Computed values

Ra2U2O7 (space group Cmcm, No. 63) was studied in r2SCAN+U, where its thermal-conductivity-weighted median phonon mean free path Λ_50 at 600 K (Boltzmann transport, r2SCAN with Hubbard U) equals 13.6 nm and its Γ_4ph/Γ_total of heat-carrying phonons at 600 K (r2SCAN+U, BTE) equals 11.0 %.